DFT results

| formula | space group | functional | result | expt. |
|---|---|---|---|---|
| Dy7AlS5 | No. 12 | r²SCAN | ρ_calc 7.35 g/cm3; energy above the convex hull of competing phases 66 meV per atom; N(EF) 0.40 per eV per atom | - |
| Fe4Ni15Rh | No. 123 | r²SCAN | ρ_calc 9.12 g/cm3; energy above the convex hull of competing phases 12 meV per atom; cohesive energy (E_coh) 4.79 eV per atom; N(EF) 0.77 per eV per atom | - |
| niobium phosphide (NbP) | No. 109 | r²SCAN | ρ_calc 6.44 g/cm3; energy above the convex hull of competing phases -166 meV per atom; cohesive energy (E_coh) 6.02 eV per atom; N(EF) 0.05 per eV per atom | density = 6.5 g/cm³ (tetragonal, 298 K) |
| Ra3Y4O9 | R32 | r2SCAN+rVV10 | ρ_calc 7.05 g/cm3; energy above the convex hull of competing phases -13 meV per atom; cohesive energy (E_coh) 6.47 eV per atom | - |